## cinnabar-type HgO
LDA results
computed minimum direct band gap: 1.252 eV

## ZrSi5N8 (I-4)
PET-MAD-S 1.6 (machine-learned potential) results
lowest ω_opt(Γ) (< 0 if imaginary): 92.28 cm^-1

## rock-salt RbBr (Fm-3m)
r2SCAN results
hole effective mass mh* harmonically averaged over directions: 1.413 m0

## Al1 B1 P2 (R3m)
PET-MAD-S 1.6 (machine-learned potential) results
V/N: 15.9 Å³ per atom